| Formula | Space group | Functional | Result |
|---|---|---|---|
| RbRhAs2O7 | P-1 | r2SCAN | hole mass mh at 9° off the b-axis 2.5 m0; hole effective mass mh* at 8° from the (001) normal 7.8 m0; mh at 16° to [100] 19 m0 |
| K2HgPt(CN)6·2H2O | P2_1/c | r2SCAN+rVV10 shifted to the HSE06 gap | RI at 589 nm (along b) 1.70; principal refractive index at 589 nm (axis nearly normal to the ab plane) 1.75; refractive index for 589 nm light polarised at an angle of 7° to the a-axis 1.87 |
| Fr2NaAmCl6 | Fm-3m | r2SCAN+rVV10 | V/N 32 Å3/atom |
| Pt3IrCo2 | Cmmm | r2SCAN | unsigned on-site spin magnetic moment (Co, w/ SOC) 2.21 Bohr magnetons; unsigned on-site spin magnetic moment (Ir, w/ SOC) 0.56 Bohr magnetons; unsigned on-site spin magnetic moment (Pt, w/ SOC) 0.36 Bohr magnetons; net spin moment μS from a spin-orbit calculation 5.78 μB per formula unit |